Calculated properties

[PET-OMAD-S (machine-learned potential)] Pb2MgBr6 in P-3m1, No. 164: lowest q = 0 optical phonon frequency ν_opt (minus sign if imaginary) = -106.8 cm-1
[SevenNet-l3i5 (machine-learned potential)] La2RuAlO6 in P4/mmm, No. 123: lowest q = 0 optical phonon frequency ν_opt (minus sign if imaginary) = -179.4 cm-1
[PET-OMAD-S (machine-learned potential)] polar orthorhombic ZrO2: lowest q = 0 optical phonon frequency ν_opt (minus sign if imaginary) = 114.0 cm-1
[GFN1-xTB (tight binding)] Ga3P2As in P3m1, No. 156, +2.25% strain along the [0001] axis, no transverse cell relaxation: lowest q = 0 optical phonon frequency ν_opt (minus sign if imaginary) = 55.42 cm-1
[PBE+D3(BJ)] rhombohedral Sb2Se3: lowest q = 0 optical phonon frequency ν_opt (minus sign if imaginary) = 54.54 cm-1
[PBE] MgCdZn2Te4 in P-4m2, No. 115: lowest q = 0 optical phonon frequency ν_opt (minus sign if imaginary) = 36.36 cm-1
[SevenNet-0 (machine-learned potential)] IrCu3N in Pm-3m: lowest q = 0 optical phonon frequency ν_opt (minus sign if imaginary) = 84.76 cm-1
[PBEsol] Cd4SeS3 in P-43m, No. 215: lowest q = 0 optical phonon frequency ν_opt (minus sign if imaginary) = 48.77 cm-1, birefringence (n_e − n_o) = 0.000
[PET-OMAD-S (machine-learned potential)] wurtzite SiGe in P63mc, No. 186: lowest q = 0 optical phonon frequency ν_opt (minus sign if imaginary) = 67.81 cm-1
[r2SCAN] Ca2ZrTiO6 in I4/m: lowest q = 0 optical phonon frequency ν_opt (minus sign if imaginary) = -143.8 cm-1
[PBEsol] wurtzite GaAs in P63mc, No. 186, uniaxially strained by +0.75% along [0001]: lowest q = 0 optical phonon frequency ν_opt (minus sign if imaginary) = 54.15 cm-1
[rigid-ion Morse (force field)] ZrTi3O8 in P2, at 5 GPa: lowest q = 0 optical phonon frequency ν_opt (minus sign if imaginary) = 218.1 cm-1
[PET-OMAD-S (machine-learned potential)] SnSe2, free-standing 2D crystal, at the lattice parameters of SnS2: lowest q = 0 optical phonon frequency ν_opt (minus sign if imaginary) = 111.6 cm-1
[PET-OMAD-S (machine-learned potential)] SnO2, free-standing 2D crystal: lowest q = 0 optical phonon frequency ν_opt (minus sign if imaginary) = 399.3 cm-1
[PET-OMAD-S (machine-learned potential)] Ag6CSe in P-6m2, No. 187: lowest q = 0 optical phonon frequency ν_opt (minus sign if imaginary) = -220.1 cm-1
[PET-MAD-S 1.6 (machine-learned potential)] LiCrRu2 in Fm-3m, No. 225, (001) biaxial strain, ε = -0.5%: lowest q = 0 optical phonon frequency ν_opt (minus sign if imaginary) = 152.5 cm-1